When SiH₃Cl on clean NiAl(110) (coverage 1.08 per nm², reacted: split into SiH3 (on Ni) and Cl (on Al and Ni), 1 Si-Cl bond opened) is calculated with rev-vdW-DF2 (remark: the same calculation in r2SCAN+rVV10 missed its lab check; other products may be lower), the energy change on reactive adsorption of the gas-phase molecule (negative if exothermic) is -1.19 eV.

When O₃ on the 2×1 Ge(100) surface, each dimer half OH- and half H-terminated, with the OH ends all on one side of the row (coverage 0.78 per nm², reacted: split into O (on Ge) and O2 (on Ge), 1 O-O bond opened) is calculated with r2SCAN+rVV10 (remark: not checked against measurements; other products may be lower), the energy change on reactive adsorption of the gas-phase molecule (negative if exothermic) is -5.87 eV.

When O3 adsorbed on chlorinated monoclinic HfO2(-111), with 2.3 terminal Cl and 6.9 bridging Cl per nm² (coverage 0.76 per nm², reacted: split into O2Cl (with Cl from the surface, unbound) and O (on Hf), 1 O-O bond opened) is calculated with HSE06-D3//r2SCAN+rVV10 (remark: not checked against measurements; other products may be lower), the energy change on reactive adsorption of the gas-phase molecule (negative if exothermic) is 0.08 eV.

When TiN(111) with 1 ML NH on the next N sites and adsorbed CF₂ (coverage 1.08 per nm², reacted: CHF2 (with H from the surface, on N)) is calculated with rev-vdW-DF2 (remark: not checked against measurements; an idealized termination; other products may be lower), the energy change on reactive adsorption of the gas-phase molecule (negative if exothermic) is -3.17 eV.